First-principles data

r2SCAN+rVV10 gives SnSbSe (Pnna, #52) a density of 5.268 g/cm3, a ⟨d$_{NN}$⟩ of 2.650 Å, a lattice parameter a of 5.719 Å, a unit-cell parameter b of 11.43 Å, a c-axis lattice parameter of 12.33 Å and an average Sb-site bond length (3 nearest neighbors) of 2.850 Å. PBEsol predicts that ZrO$_{2}$ (zirconium oxide) (Pbca, #61) has an energy relative to the P3121 phase of -311.8 meV atom⁻¹.